orthorhombic CuO$_{2}$ (space group Pnnm, No. 58) by r2SCAN+rVV10 -> D$_{calc}$ 5.79 g/cm^3, energy relative to the most stable decomposition products 315 meV atom⁻¹, crystal binding energy relative to isolated atoms 3.53 eV atom⁻¹, density of states at the Fermi energy 0.58 per eV per atom
orthorhombic Ba$_{3}$O$_{6}$S (space group Cmc2$_{1}$, No. 36) by r2SCAN -> D$_{calc}$ 4.53 g/cm^3, energy relative to the most stable decomposition products 44 meV atom⁻¹, crystal binding energy relative to isolated atoms 5.14 eV atom⁻¹
trigonal Zr$_{2}$ScNaS$_{6}$ (space group P$\bar{3}$1m, No. 162) by r2SCAN+rVV10 -> D$_{calc}$ 3.09 g/cm^3, energy relative to the most stable decomposition products 16 meV atom⁻¹, crystal binding energy relative to isolated atoms 5.45 eV atom⁻¹
hexagonal Zr$_{5}$Si$_{3}$N (space group P6$_{3}$/mcm, No. 193) by r2SCAN -> D$_{calc}$ 6.04 g/cm^3, energy relative to the most stable decomposition products 0 meV atom⁻¹, crystal binding energy relative to isolated atoms 6.42 eV atom⁻¹, density of states at the Fermi energy 0.36 per eV per atom
cubic Sn$_{2}$Ti$_{6}$C (space group Fm$\bar{3}$m, No. 225) by r2SCAN -> D$_{calc}$ 6.08 g/cm^3, energy relative to the most stable decomposition products 28 meV atom⁻¹, crystal binding energy relative to isolated atoms 5.21 eV atom⁻¹, density of states at the Fermi energy 0.34 per eV per atom
triclinic CaMg$_{2}$Mn$_{2}$C$_{5}$N$_{10}$ (space group P$\bar{1}$, No. 2) by r2SCAN+rVV10 -> D$_{calc}$ 2.87 g/cm^3, energy relative to the most stable decomposition products 16 meV atom⁻¹, crystal binding energy relative to isolated atoms 5.61 eV atom⁻¹
rocksalt SnS (space group Fm$\bar{3}$m, No. 225) by r2SCAN+rVV10 -> D$_{calc}$ 5.19 g/cm^3, energy relative to the most stable decomposition products 90 meV atom⁻¹, crystal binding energy relative to isolated atoms 3.70 eV atom⁻¹, density of states at the Fermi energy 0.01 per eV per atom; vs lab value: SnS (GeS type, Pnma): density 5.19 g/cm³ (X-ray density, X-ray diffraction); SnS (Pnma): cohesive energy 682 kJ/mol (heats of formation)
orthorhombic LiCsO (space group Pnma, No. 62) by optB86b-vdW -> D$_{calc}$ 4.49 g/cm^3, energy relative to the most stable decomposition products 42 meV atom⁻¹
hexagonal NbNaO$_{2}$ (space group P$\bar{6}$m2, No. 187) by r2SCAN -> D$_{calc}$ 5.60 g/cm^3, crystal binding energy relative to isolated atoms 5.75 eV atom⁻¹
Er4SbAs3 (space group Pm-3m) by r2SCAN+rVV10 -> D$_{calc}$ 8.50 g/cm^3, energy relative to the most stable decomposition products 52 meV atom⁻¹, density of states at the Fermi energy 0.08 per eV per atom
trigonal AuB$_{6}$N$_{4}$ (space group P$\bar{3}$, No. 147) by r2SCAN -> D$_{calc}$ 4.73 g/cm^3, energy relative to the most stable decomposition products 126 meV atom⁻¹, crystal binding energy relative to isolated atoms 6.31 eV atom⁻¹, density of states at the Fermi energy 0.07 per eV per atom
triclinic HfY$_{2}$Ca$_{2}$Si$_{3}$O$_{13}$ (space group P$\bar{1}$, No. 2) by r2SCAN+rVV10 -> D$_{calc}$ 4.90 g/cm^3, energy relative to the most stable decomposition products 23 meV atom⁻¹, crystal binding energy relative to isolated atoms 6.93 eV atom⁻¹
triclinic Hg$_{7}$MoAs$_{6}$P$_{6}$O (space group P1, No. 1) by r2SCAN+rVV10 -> D$_{calc}$ 7.24 g/cm^3, energy relative to the most stable decomposition products 298 meV atom⁻¹, crystal binding energy relative to isolated atoms 2.50 eV atom⁻¹
tetragonal Al$_{2}$LaSr$_{2}$O$_{7}$ (space group I4/mmm, No. 139) by r2SCAN -> D$_{calc}$ 5.54 g/cm^3, energy relative to the most stable decomposition products 33 meV atom⁻¹, crystal binding energy relative to isolated atoms 6.09 eV atom⁻¹, density of states at the Fermi energy 0.45 per eV per atom
orthorhombic CdRb$_{2}$O$_{2}$ (space group Pbcn, No. 60) by r2SCAN+rVV10 -> D$_{calc}$ 5.06 g/cm^3, energy relative to the most stable decomposition products -20 meV atom⁻¹, crystal binding energy relative to isolated atoms 3.03 eV atom⁻¹
YScSeS (space group R3m) by r2SCAN -> D$_{calc}$ 4.88 g/cm^3, energy relative to the most stable decomposition products 11 meV atom⁻¹, crystal binding energy relative to isolated atoms 5.48 eV atom⁻¹, density of states at the Fermi energy 0.12 per eV per atom
orthorhombic Ni$_{4}$ScSi (space group Cmmm, No. 65) by r2SCAN -> D$_{calc}$ 6.82 g/cm^3, energy relative to the most stable decomposition products 5 meV atom⁻¹, crystal binding energy relative to isolated atoms 5.13 eV atom⁻¹, density of states at the Fermi energy 0.62 per eV per atom
hexagonal In$_{2}$Mg$_{3}$Cl$_{8}$ (space group P6$_{3}$mc, No. 186) by r2SCAN+rVV10 -> D$_{calc}$ 2.77 g/cm^3, energy relative to the most stable decomposition products 44 meV atom⁻¹, crystal binding energy relative to isolated atoms 3.45 eV atom⁻¹
tetragonal DyOBr (space group P4/nmm, No. 129) by r2SCAN -> D$_{calc}$ 6.83 g/cm^3, energy relative to the most stable decomposition products -102 meV atom⁻¹
rhombohedral NiMgGe$_{3}$O$_{8}$ (space group R$\bar{3}$m, No. 166) by r2SCAN -> D$_{calc}$ 5.08 g/cm^3, energy relative to the most stable decomposition products 112 meV atom⁻¹, crystal binding energy relative to isolated atoms 4.96 eV atom⁻¹
hexagonal ThCeO$_{4}$ (space group P6$_{3}$mc, No. 186) by r2SCAN+rVV10 -> D$_{calc}$ 8.67 g/cm^3, energy relative to the most stable decomposition products 55 meV atom⁻¹, crystal binding energy relative to isolated atoms 7.64 eV atom⁻¹
orthorhombic TiGaF$_{7}$ (space group Imma, No. 74) by r2SCAN -> D$_{calc}$ 3.31 g/cm^3, energy relative to the most stable decomposition products 36 meV atom⁻¹, crystal binding energy relative to isolated atoms 4.79 eV atom⁻¹
Cu3PaTe4 (space group P-43m) by r2SCAN+rVV10 -> D$_{calc}$ 6.88 g/cm^3, energy relative to the most stable decomposition products 218 meV atom⁻¹, crystal binding energy relative to isolated atoms 3.91 eV atom⁻¹
tetragonal Pt$_{11}$Mg$_{5}$Ge$_{2}$ (space group P4/mmm, No. 123) by r2SCAN -> D$_{calc}$ 14.10 g/cm^3, crystal binding energy relative to isolated atoms 5.05 eV atom⁻¹, density of states at the Fermi energy 0.28 per eV per atom